Simulation summary

Within LDA, t-Hf0.5Zr0.5O2:Sb (P42/nmc) with 18.8% Sb on the cation sublattice and 4.69% charge-compensating V_O on the O sublattice (fully relaxed Hf13Zr13Sb6O61 supercell, one special quasi-random structure) (remark: not checked against measurements; the tetragonal cell is distorted, and is tetragonal only on average; the cell is held, and may deform if free) is found to have a direction-averaged optical permittivity of 5.78.
H2O adsorbate on a clean TaC(100) substrate (molecular adsorption, coverage 0.78 nm⁻²) was studied in vdW-DF2 (remark: the same calculation in r2SCAN+rVV10 missed its lab check), where its adsorption energy (negative if bound) equals -0.61 eV.
the gas-phase dissociative ionization e⁻ + BCl3(PH3) → BCl3 + PH3⁺ + 2 e⁻ was studied in PBE0-D3(BJ)//ωB97X-D3(BJ) (remark: not checked against measurements), where its thermochemical threshold at 0 K equals 10.06 eV.
gaseous BClI2 (name: chlorodiiodoborane) was studied in ωB97M-V without VV10//ωB97X-D3(BJ) (remark: not checked against measurements), where its isotropic static electronic polarizability equals 14.5 Å^3.
the gas-phase dissociation SbOCl2 → SbCl2 + O was studied in B2GP-PLYP-D3(BJ)//ωB97X-D3(BJ) (remark: not checked against measurements), where its ΔE_diss(0 K) equals 2.85 eV.
Within HSE06, the (H_{i}–Al_{Hf}) defect complex in baddeleyite-type hafnium oxide (M_tot = 1 μ_B at q = -1, M_tot = 0 μ_B at q = -2, metastable state at q = -2) (remark: one charge is never the lowest (negative U); one charge would lose its carrier to a band; depends on the cell's size) is found to have a ΔQ in the one-dimensional configuration coordinate diagram (-1/-2) of 2.42 amu^½ Å and a maximum ionic displacement between the -1 and -2 charge states of 0.14 Å.
Within r2SCAN+rVV10, (001)-oriented polar orthorhombic HfO2 (space group Pca2_1) between short-circuited oxygen-terminated RuO2(100) electrodes (8 cation planes thick, rutile RuO2 strained to fit the film, abrupt single-domain model, polarization counted from cubic fluorite) (remark: not checked against measurements; an electrode reconstructed; sensitive to spin) is found to have a mid-film electric displacement of 34.3 μC/cm2.
Within RPBE ΔSCF on r2SCAN+rVV10 geometries, a Cl atom (in Cl3Hf; bonded to Hf, and to Ru of the surface; one of 2 alike) of the adsorbed product of the step HfCl4 → HfCl3* + Cl* on (0001) face of ruthenium with 25% of its hcp hollows filled by oxygen in a 2×2 superstructure (at a coverage of 0.99/nm²) (remark: its lab check passed, but had no case like this; the product may have lower forms) is found to have a Cl 2p3/2 core-level binding energy (CLBE, Fermi-level reference, aligned to one measured peak) of 198.55 eV.
Within LAK, C15 Al2Sc (r2SCAN-optimized geometry) is found to have a ρ₀λ product (constant mean free path approximation) of 13.8 ×10⁻¹⁶ Ω m².
Within transition-state theory on rev-vdW-DF2//r2SCAN+rVV10, the reaction [C4H10O3P]* + Ru(chd)(CO)3 → [C4H10O3P]Ru(chd)(CO)2* + CO (Ru(chd)(CO)3 = tricarbonyl(1,3-cyclohexadiene)ruthenium) at a full inhibitor layer of butylphosphonic acid (bound by BuPO3H2 + OH* → PC4H10O3* + H2O; 3.4 per nm²) on amorphous SiO2 surface bearing 4.1 OH groups per nm² (lateral cell area 1.45 nm², under 10 Pa of gas) (remark: not checked against measurements; from a constrained structure, not a true saddle; one patch of a glass that a learned potential made; the slab has a lower form; with estimated vibrations) is found to have a log10 of the net rate per site in s⁻¹ at 150 °C, ignoring competing reactions of -16.6, a log10 of the net rate per site in s⁻¹ at 250 °C, ignoring competing reactions of -13.5 and a log10 of the net rate per site in s⁻¹ at 350 °C, ignoring competing reactions of -11.3.
Within ωB97M-V//r2SCAN+rVV10, the ligand transfer F* + BBr3 → Br* + BFBr2, which hands Br to a top Ga atom (originally bonded to 3 F and 2 O) on fluorinated β-Ga2O3(010) with 11.6×10¹⁴ F/cm² (surface unit cell of 1.37 nm²) (remark: not checked against measurements; the surface is metastable, as it has a lower form) is found to have an E_ads of the reactant prior to reaction (more negative = stronger binding) of -1.76 eV and an energy of reaction from isolated reactants to desorbed products, with the surface in its most stable structure found of -1.29 eV.
An O atom (bonded to 2 In and 2 Ga; to 3 In and 2 Ga without the defect; 3.65 Å from the defect) at interstitial H (charge -1; as a hydroxyl; nearest metals Ga at 2.3 Å, In at 2.4 Å, Ga at 2.4 Å, Ga at 2.6 Å and In at 3.0 Å) in amorphous InGaZnO4 was studied in r2SCAN (remark: such values missed their lab check; a learned potential made the glass; metals trap two of the electrons, and in HSE06 such forms are almost never as stable as charge +1; includes a lasting rearrangement of the glass), where its ¹⁷O quadrupolar coupling constant C_Q equals 4.90 MHz and its EFG asymmetry parameter η equals 0.53.
rock-salt AlN doped with 16.7 at.% Yb (cation basis) (fully relaxed Al40Yb8N48 supercell, one special quasi-random structure) was studied in r2SCAN (remark: not checked against measurements), where its a-axis lattice parameter equals 4.207 Å.
the reaction Mo(NH2)F3* → Mo(NH2)F2* + F* on Mo/N-terminated β-Mo2N(001) was studied in harmonic transition-state theory on rev-vdW-DF2 (remark: this method missed its lab check on barriers; an earlier saddle may be higher), where its log10 of the forward rate constant in s⁻¹ at 200 °C equals 4.2, its log10 of the forward rate constant in s⁻¹ at 300 °C equals 5.8, its log10 of the forward rate constant in s⁻¹ at 400 °C equals 6.9 and its log10 of the reverse reaction rate per site in s⁻¹ at unit coverages and 300 °C equals 8.2.
Within HSE06, S on Mo's site in free-standing monolayer MoSSe (Janus 2H) (remark: not checked against measurements) is found to have a formation energy when neutral (from α-S and bcc Mo) of 6.48 eV.
An ordered monolayer of the thiol C12H26S (R-SH → RS* + ½ H2, R = dodecyl) on clean copper (100) surface (molecular coverage 4.51 nm⁻², 2 per periodic cell) was studied in BEEF-vdW on rev-vdW-DF2 geometries (remark: not checked against measurements; without the metal adatoms that real thiolates bind), where its grafting energy per molecule from the vapour onto the ungrafted surface (favourable when negative) equals -1.82 eV.
antimony-doped germanium (Fd-3m) with a substitutional dopant concentration of 8.1×10²⁰ cm⁻³ (1.85 at.%) (periodic neutral impurities, r2SCAN lattice of the undoped host, spin-orbit coupling neglected, conduction band minimum taken at the L point) was studied in TASK on r2SCAN geometries (remark: the same calculation in HSE06 missed its lab check; the sampled k-points may miss some valleys), where its Fermi level relative to the valence band maximum equals 1.219 eV, its increase in the optical absorption threshold energy equals 0.560 eV, its electron conductivity effective mass equals 0.171 mₑ and its intraband plasma frequency equals 2.56 eV.
Within r2SCAN+rVV10, the reaction Ga(CH3)3(g) + H* → Ga(CH3)2* + CH4(g) (exchange with a surface group; the molecule's C atom bonds to the surface group's H atom, and the rest of the molecule stays on the surface) at a surface Ga atom on H-covered (0001) surface of GaN (75% H coverage of the top-layer atoms, lateral cell area 1.05 nm²) (remark: other bonds change too) is found to have a Bader charge of the reacting H atom at the transition state of 0.11 e and a Bader charge of the reacting C atom at the transition state of -0.39 e.
A surface Ni atom (bonded to 4 Si, and to Al of the adsorbate; 0.1 Å below the adsorbate-free surface's top heavy atom) beside reacted AlMe2(OiPr) (split into C4H10AlO (on Ni and Si) and CH3 (on Si)) on pristine NiSi(010) in the Pnma setting with b as the smallest lattice parameter (at a coverage of 0.44/nm²) was studied in r2SCAN on r2SCAN+rVV10 geometries (remark: the thin slab distorts; the surface is metastable, as it has a lower form; other products may be lower), where its ground-state q_Bader(Ni) equals -0.94 e and its Q_Bader of Ni (final state, incl. core-hole charge) equals -0.51 e.
Within PBEsol (partly with r2SCAN force constants) + T-matrix and Boltzmann transport, Li on Si's site in 4H-SiC [P63mc] (4H polytype, quasi-cubic (k) Si site, charge -3, no free-carrier scattering, 1e20 defects/cm³, averaged over directions) (remark: the same calculation in r2SCAN missed its lab check on dopants that give free carriers; the defect's scattering is probably a little low) is found to have a decrease in the lattice contribution to the thermal conductivity at 300 K of 38 % and an excess thermal resistivity at 300 K of 1.4 m K/kW.
Within LAK on r2SCAN geometries, an O atom (bonded to 1 In and 2 Ga; 3.20 Å from the defect) at interstitial H (charge -1; as H on metal; nearest metals Ga at 1.5 Å, Ga at 3.0 Å, In at 3.0 Å, Ga at 3.1 Å and Ga at 3.2 Å) in In-Ga-O in the amorphous phase (In:Ga at. ratio 3:1) (remark: such values missed their lab check; a learned potential made the glass; usually not the lowest form at this charge) is found to have a ¹⁷O quadrupolar coupling constant C_Q of 5.36 MHz.
The (H_{i}–Au_{Si}) defect complex in silicon (charge +1, spin 1/2, about C1 symmetry, nucleus: Au with 1 H at 1.73 Å and 4 Si at 2.36 to 2.60 Å, part of the defect, 2.49 Å from the atom with the most spin) was studied in DD-PBE0 on HSE06 geometries (remark: transition-metal guests' couplings missed their lab check; rough, as it's sensitive to the k-mesh), where its A_iso(¹⁹⁷Au) equals -23.0 MHz and its ¹⁹⁷Au hyperfine anisotropy parameter (A∥ − a_iso)/2 equals 16.0 MHz.
Within optB88-vdW//rev-vdW-DF2, cyclo[C(CH2CH3)(SiI)CHCHCHCH]* → cyclo[C(CH2CH3)(Si)CHCHCHCH]* + I* on δ-Ni2Si(100) with Ni termination, lattice axes ordered b < a < c (remark: the same calculation in rev-vdW-DF2 missed its lab check; the top lies below the separated reactants or products) is found to have a transition-state energy relative to the adsorbed reactant of -0.01 eV.
Within PBEsol, B_{P} in gallium phosphide (charge state -2) is found to have an onsite force constant Φii of the boron atom along any direction of 14.5 eV/Å².